{"formula": "zinc-blende SiGe", "case": "Sb substitutional on Si adjacent to O at an interstitial site (Sb(Si)–O(i)), atomically ordered alloy, defect with charge q = -1", "xc": "r2SCAN", "remark": "such values missed their lab check; one k-point can split like atoms by about 0.3 eV", "initial-state ΔEB(Ge 2p) w.r.t. perfect crystal (avg. of 2 atoms at r = 3.7 Å from defect center, higher-valued of 2 site types at this r) [eV]": -0.51, "initial-state ΔBE(Ge 2p) vs. defect-free crystal (single atom at r = 3.9 Å from defect center) [eV]": -0.07, "initial-state ΔBE(Si 2p) vs. defect-free crystal (single atom at r = 4.1 Å from defect center) [eV]": -0.15, "initial-state ΔBE(Si 2p) vs. defect-free crystal (single atom at r = 5.0 Å from defect center) [eV]": -0.07, "average change in germanium 2p binding energy from its perfect-crystal value for 2 atoms 5.0 Å from the defect center (initial-state approximation) [eV]": -0.64, "average change in silicon 2p binding energy from its perfect-crystal value for 2 atoms 5.1 Å from the defect center (initial-state approximation) [eV]": -0.08}